Computed values

LAK with a full core hole on r²SCAN geometries run on low-density amorphous InGaZnO4 (5.53 g/cm³), O atom (of those within 4 Å) whose 1s level changes most at an O vacancy (charge +2) (remark: such values missed their lab check; a learned potential made the glass; some sites include a lasting rearrangement of the glass) finished: onset of the O K-edge absorption (where the cross-section reaches 0.25 Mb, with 1 eV broadening, calibrated to ZnO's measured peak, mean over 33 sites) = 531.69 eV, onset of the O K-edge absorption (where the cross-section reaches 0.25 Mb, with 1 eV broadening, calibrated to ZnO's measured peak, lowest of 33 sites) = 530.29 eV, onset of the O K-edge absorption (where the cross-section reaches 0.25 Mb, with 1 eV broadening, calibrated to ZnO's measured peak, highest of 33 sites) = 533.13 eV, scatter (1σ) of the onset of the O K-edge absorption (over 33 sites) = 0.72 eV, onset of the O K-edge absorption (where the cross-section reaches 0.25 Mb, with 1 eV broadening, calibrated to ZnO's measured peak, mean over the 3 sites where it's bonded to 1 Ga and 3 Zn) = 532.30 eV, onset of the O K-edge absorption (where the cross-section reaches 0.25 Mb, with 1 eV broadening, calibrated to ZnO's measured peak, mean over the 5 sites where it's bonded to 2 In and 1 Ga) = 531.28 eV
r²SCAN with a full core hole run on amorphous 3:2:1 indium-gallium-zinc oxide, O atom (neighbours In at 2.09 Å (which has 6 O), In at 2.12 Å (6 O), In at 2.32 Å (6 O), In at 2.33 Å (5 O)), undefected host, quenched structure no. 8, broadening width 1 eV, energies corrected to reproduce the experimental peak in ZnO (remark: such values missed their lab check; a learned potential made the glass) finished: onset of the O K-edge absorption (where the cross-section reaches 0.25 Mb) = 531.40 eV, centroid of the O K-edge absorption (over 528 to 548 eV) = 538.13 eV, peak energy of the O K-edge absorption (1st of 3 peaks) = 533.3 eV, peak energy of the O K-edge absorption (2nd of 3 peaks) = 538.7 eV, peak energy of the O K-edge absorption (3rd of 3 peaks) = 544.1 eV
r²SCAN with half a core hole run on amorphous In-Ga-O with In:Ga = 1:5, O atom (neighbours Ga at 1.86 Å (which has 4 O), Ga at 1.88 Å (5 O), Ga at 2.10 Å (5 O)), undefected host, quenched structure no. 2, broadening width 1 eV, energies corrected to reproduce the experimental peak in ZnO (remark: such values missed their lab check; a learned potential made the glass) finished: onset of the O K-edge absorption (where the cross-section reaches 0.25 Mb) = 532.58 eV, centroid of the O K-edge absorption (over 528 to 548 eV) = 539.30 eV, peak energy of the O K-edge absorption (1st of 3 peaks) = 534.7 eV, peak energy of the O K-edge absorption (2nd of 3 peaks) = 538.7 eV, peak energy of the O K-edge absorption (3rd of 3 peaks) = 546.0 eV
LAK with a full core hole on r²SCAN geometries run on amorphous Ga-Zn-O with Ga:Zn = 5:1, O atom (neighbours Ga at 1.89 Å (which has 6 O), Ga at 1.89 Å (4 O), Ga at 1.94 Å (4 O)), undefected host, quenched structure no. 6, broadening width 1 eV, energies corrected to reproduce the experimental peak in ZnO (remark: such values missed their lab check; a learned potential made the glass) finished: onset of the O K-edge absorption (where the cross-section reaches 0.25 Mb) = 532.34 eV, centroid of the O K-edge absorption (over 528 to 548 eV) = 538.97 eV, peak energy of the O K-edge absorption (1st of 3 peaks) = 535.4 eV, peak energy of the O K-edge absorption (2nd of 3 peaks) = 542.7 eV, peak energy of the O K-edge absorption (3rd of 3 peaks) = 546.9 eV